Crystal & Space group & System & Method & Remark & Substitutional energy [eV] \\
\hline
PbCd5Se6 & R3 & As substituting for Se (site 2 of 4), 1 in 24 & MS-B86bl & doubtful: it includes the strain energy of another functional's geometry & 1.6 \\